First-principles data

At the r2SCAN meta-GGA level, Ru2InSn [#225] shows an imaginary part of the interband dielectric function at 0.5 eV of 16, an imaginary part of the interband dielectric function at 0.75 eV of 5.9, an imaginary part of the interband dielectric function at 1 eV of 3.8, an imaginary part of the interband dielectric function at 1.25 eV of 4.8, an imaginary part of the interband dielectric function at 1.5 eV of 7.9 and an imaginary part of the interband dielectric function at 2 eV of 20.